Computed values

compound; symmetry; system; functional; result
manganese gallium nitride (Mn3GaN); P4/mmm; at the lattice parameters of Mn3NiN; AM05; calculated E_gap 0.00 eV
KLiSe; P4/nmm; ε_[100] = +0.8%, uniaxial; PBE+D4; "lowest zone-center optical phonon frequency (negative if imaginary) 91.20 cm^-1; direction-averaged optical dielectric constant 4.049; zero-frequency electronic refractive index (directional average) 2.012"
titanium(III) nitride (TiN); -; -; PBEsol; DOS within ~0.2 eV of EF 0.403 states/eV per atom
aluminum orthoniobate (AlNbO4); P21/c; -; PBE; "cell parameter a 4.851 angstrom; unit-cell parameter b 4.911 angstrom; cell length c 4.859 angstrom; ρ_calc 5.278 g cm⁻³; mean nearest-neighbour (NN) spacing 1.936 angstrom; angle between the a and c axes of the conventional cell 91.49 degrees"